DFT results

Calculations on the recoil ejection of Hf from the surface of reconstructed clean m-HfO2(001) surface, subsequently with S substituted for O at 8.5 nm⁻² (kick along the outward normal to the Hf atom, which has 2 Hf-O and 4 Hf-S bonds to the surface and lies 1.38 Å below the highest atom, 1.06 nm² cell at 0 K, one trajectory after a recoil of 14.1 eV, the departing fragment being the kicked atoms with any ligands that hung on them, less any that have broken away) with r2SCAN molecular dynamics (remark: may be off, as the trajectory didn't conserve energy well) yield a force pulling the departing fragment back (at 14.71 fs) of 6.12 eV/Å, a force pulling the departing fragment back (at 27.79 fs) of 4.31 eV/Å, a force pulling the departing fragment back (at 45.26 fs) of 2.01 eV/Å, a force pulling the departing fragment back (at 63.25 fs) of 2.21 eV/Å, a force pulling the departing fragment back (at 81.25 fs) of 2.46 eV/Å and a force pulling the departing fragment back (at 102.25 fs) of 0.63 eV/Å.